With HSE06 hybrid DFT, we obtain for tetragonal Fe3Pt2Pd (No. 123) a volume of 14.2 Å³/atom.
Calculations on tetragonal CaTi2Pt3 (No. 123) with HSE06 hybrid DFT yield a formation energy of -0.97 eV/atom.
Calculations on trigonal NaKSeS (No. 156) with r2SCAN meta-GGA yield a calculated band gap of 0.89 eV.
Calculations on rhombohedral Nb2AlN (No. 166) with DFT (PBEsol) yield a volume of 13.9 Å³/atom.